{"formula": "FeV(P₂O₇)₂", "sg": "P1", "xc": "HSE", "high-frequency dielectric constant": 3.52, "refraction index": 1.88, "double refraction": 0.172, "below-gap reflectance": 0.093, "clamped-ion polarisability [Å³ per formula unit]": 27.9}